- hexagonal Ti2GaC(0001) on top of trigonal Ge2Sb2Te5(0001): r²SCAN+rVV10 (remark: this method failed a lab check: work of separation) work of separation 2.37 J/m^2
- hexagonal ScTe(10-11) on top of fcc Au(100): r²SCAN+rVV10 work of separation 2.49 J/m^2, shortest film–substrate distance 2.74 Å, contact potential -1.53 eV
- I4/mmm In(110) on P21/c Pd7Se2(10-1): r²SCAN+rVV10 work of separation 2.62 J/m^2, shortest film–substrate distance 2.61 Å, contact potential -0.914 eV
- P63/m Ba4Ta2O9(0001) on P63cm GdInO3(11-20): r²SCAN+rVV10 work of separation 0.795 J/m^2, shortest film–substrate distance 2.15 Å, potential step due to the interface dipole -2.31 eV
- Pm-3m MgAu(111) on R-3m PtCoO2(0001), fit 2: r²SCAN+rVV10 work of separation 3.94 J/m^2, shortest film–substrate distance 2.46 Å, contact potential -1.72 eV
- I4/mcm TiSb2(101) on R-3m Ba3V2O8(01-15): r²SCAN+rVV10 (remark: this method failed a lab check: work of separation) work of separation 1.02 J/m^2
- Im-3m Nb(110) on I4/mmm TiAl3(001), fit 3: r²SCAN+rVV10 work of separation 4.32 J/m^2, shortest film–substrate distance 2.73 Å, contact potential 0.410 eV
- Fm-3m AgBr(100) on I-42d CuInSe2(110), fit 2: r²SCAN+rVV10 work of separation 0.516 J/m^2, shortest film–substrate distance 2.69 Å, potential step due to the interface dipole -0.0183 eV
- Fm-3m Pt(111) on P63/mcm Mn5Ge3(0001): r²SCAN+rVV10 work of separation 3.65 J/m^2, shortest film–substrate distance 2.43 Å, contact potential 2.01 eV
- Pm-3m Ti3AlN(100) on Pm-3m Ti3InN(100): r²SCAN+rVV10 work of separation 4.65 J/m^2, shortest film–substrate distance 2.03 Å, contact potential 0.174 eV
- cubic CaF2(110) on top of perovskite GdGaO3(001): r²SCAN+rVV10 work of separation 1.29 J/m^2, shortest film–substrate distance 2.23 Å, potential step due to the interface dipole -1.55 eV
- Immm Ti3B4(001) on Im-3m W(110): r²SCAN+rVV10 work of separation 3.90 J/m^2, shortest film–substrate distance 2.62 Å, contact potential -0.932 eV
- Fm-3m RbF(100) on Cmcm Ta3N5(001): r²SCAN+rVV10 work of separation 0.978 J/m^2, shortest film–substrate distance 2.07 Å, potential step due to the interface dipole -2.13 eV
- Fm-3m HgF2(110) on Fd-3m Ge(110), fit 2: r²SCAN+rVV10 work of separation 2.31 J/m^2, shortest film–substrate distance 1.79 Å, potential step due to the interface dipole 0.834 eV
- F-43m SiGe(110) on R-3m NaYS2(10-14): r²SCAN+rVV10 work of separation 0.572 J/m^2, shortest film–substrate distance 2.30 Å, potential step due to the interface dipole 1.58 eV
- cubic ZnAl2O4(110) on top of cubic MgAl2O4(110): r²SCAN+rVV10 work of separation 4.82 J/m^2, shortest film–substrate distance 1.91 Å, potential step due to the interface dipole 1.07 eV
- perovskite GdGaO3(001) on top of orthorhombic GeSe(001): r²SCAN+rVV10 work of separation 0.703 J/m^2, shortest film–substrate distance 1.88 Å, potential step due to the interface dipole -0.0457 eV
- Cu3Au(111) on Ga2O3(100) (β-gallia structure): r²SCAN+rVV10 (remark: this method failed a lab check: a work of adhesion's change between two substrates) work of separation 0.690 J/m^2, work of adhesion (lesser of the work of separation and twice the metal surface energy) 0.694 J/m^2, Young–Dupré contact angle 125 deg
- rhombohedral Sb2Te2Se(0001) on top of orthorhombic KCuO2(010): r²SCAN+rVV10 work of separation 0.168 J/m^2, shortest film–substrate distance 3.47 Å, potential step due to the interface dipole 1.28 eV
- Fm-3m InTe(100) on Ia-3d Y3Al5O12(100), fit 2: r²SCAN+rVV10 (remark: this method failed a lab check: work of separation) work of separation 0.809 J/m^2
- triclinic Ca2V2O7(101) on top of ferroelectric orthorhombic ZrO2(100), fit 2: r²SCAN+rVV10 work of separation 1.12 J/m^2, shortest film–substrate distance 1.94 Å, potential step due to the interface dipole -1.08 eV
- hexagonal WS2(0001) on top of orthorhombic MoO3(100): r²SCAN+rVV10 work of separation 0.238 J/m^2, shortest film–substrate distance 3.10 Å, potential step due to the interface dipole -1.22 eV
- interface between RuAl(110) and baddeleyite-structured ZrO2(001): r²SCAN+rVV10 (remark: this method failed a lab check: a work of adhesion's change between two substrates) work of separation 1.87 J/m^2, work of adhesion (lesser of the work of separation and twice the metal surface energy) 1.87 J/m^2, Young–Dupré contact angle 108 deg
- sulvanite-type Cu3TaTe4(100) on top of cubic GaAs(100), fit 2: r²SCAN+rVV10 work of separation 0.899 J/m^2, shortest film–substrate distance 2.38 Å, potential step due to the interface dipole -0.789 eV
- pyrite-type RuSe2(100) on top of tetragonal KN3(001): r²SCAN+rVV10 work of separation 0.847 J/m^2, shortest film–substrate distance 2.35 Å, potential step due to the interface dipole 0.373 eV
- tetragonal BaWO4(001) on top of tetragonal Rb2HgO2(001): r²SCAN+rVV10 work of separation 0.513 J/m^2, shortest film–substrate distance 2.72 Å, potential step due to the interface dipole 2.30 eV
- tetragonal MgH2(100) on top of rhombohedral Bi2Te3(0001): r²SCAN+rVV10 work of separation 0.160 J/m^2, shortest film–substrate distance 3.02 Å, potential step due to the interface dipole 0.309 eV
- orthorhombic Ti9Se2(010) on top of fcc Au(111): r²SCAN+rVV10 work of separation 2.33 J/m^2, shortest film–substrate distance 2.68 Å, contact potential -1.22 eV
- Im-3m Fe(110) on P63/mmc Hf(0001), fit 2: r²SCAN+rVV10 work of separation 4.60 J/m^2, shortest film–substrate distance 2.52 Å, contact potential 0.329 eV
- tetragonal Cu2CdSnS4(001) on top of double perovskite Ca3WO6(001): r²SCAN+rVV10 work of separation 1.03 J/m^2, shortest film–substrate distance 1.87 Å, potential step due to the interface dipole 1.50 eV
- P42/mnm SnO2(101) on R-3m MgB9N(0001): r²SCAN+rVV10 work of separation 2.90 J/m^2, shortest film–substrate distance 1.41 Å, potential step due to the interface dipole 0.970 eV
- orthorhombic ScAlO3(100) on top of cubic ZnSe(110): r²SCAN+rVV10 work of separation 0.518 J/m^2, shortest film–substrate distance 2.02 Å, potential step due to the interface dipole -1.04 eV